Computed values

When a random distribution of titanium vacancies in Ti5Si3 (No. 193) (6.2 per 100 lattice sites, or 10% of the Ti sites, begun with parallel moments) is calculated with DFT-PBEsol (remark: relaxed without spin), the smallest nearest-neighbour separation between silicon atoms is 2.65 Å, the smallest separation between any silicon atom and its nearest titanium neighbour is 2.48 Å and the smallest nearest-neighbour separation between titanium atoms is 2.49 Å.
We ran DFT-PBEsol on amorphous Mo36Si24N40 (a-Mo36Si24N40) (melt-quenched) (remark: a learned potential made the glass) and found that its min. Si–Si NN distance is 2.29 Å, its minimum Si–Mo pair distance r_min is 2.36 Å, its minimum Si–N pair distance r_min is 1.67 Å, its min. Mo–Mo NN distance is 2.25 Å, its minimum Mo–N pair distance r_min is 1.85 Å and its min. N–N NN distance is 2.40 Å.